{"compound": "third transition state (TS3) in the mechanism by which HBr breaks the Ga–Sb bond of GaCl₂(H₂O)-SbH₂ (a cluster representing GaSb) in water", "system": "3 further explicit waters, etchant at 1 mol/L, its parts already together, a path on which the metal first binds the new group; at this point: Ga-Sb breaks", "method": "ωB97M-V/SMD//B3LYP-D4", "remark": "the vibrations don't confirm a saddle", "Ga-Sb Wiberg bond order (bond to the leaving group)": 0.27, "intrinsic atomic orbital charge on the central Ga [e]": 0.77, "intrinsic atomic orbital charge on the leaving Sb [e]": 0.45}